Calculations on hafnium titanium palladium phosphide (Hf2TiPd4P4) [Pm] (-0.75% uniaxial strain along [001]) with HSE yield a calculated band gap of 0.00 eV.
With DD-r2SCANH, we obtain for Cs2AuAs [Cmcm] (on the lattice of Cs2AuSb) a calculated band gap of 1.51 eV.